We ran GW (G0W0@PBEsol) on LaNbS4 (space group I4_1/a) and found that its calculated smallest valence-to-conduction band gap at the same k-point is 2.325 eV.
When Rb3CuI2 (space group Immm) (on the lattice of Rb3AuI2) is calculated with HSE, the calculated smallest valence-to-conduction band gap at the same k-point is 2.732 eV.
When Rb2BaThTe4 (space group P2/m) is calculated with HISS, the calculated smallest valence-to-conduction band gap at the same k-point is 2.171 eV.
We ran GW (G0W0@HSE06) on CsB2NbO6 (space group R-3m) and found that its calculated smallest valence-to-conduction band gap at the same k-point is 4.663 eV.